DFT results

formula  symmetry  theory  remark  ΔE relative to the pyrite structure [meV atom⁻¹]
iridium ditelluride  C2/m, no. 12  PET-OMat-S (machine-learned potential)  doubtful: it includes the strain energy of another functional's geometry  -46.72
ruthenium diselenide  P63/mmc, no. 194  LDA  doubtful: it includes the strain energy of another functional's geometry  379.9
ZnSe2  P63/mmc  PBEsol  doubtful: it includes the strain energy of another functional's geometry  286.3
PdTe2  P63/mmc  rev-vdW-DF2  doubtful  131.1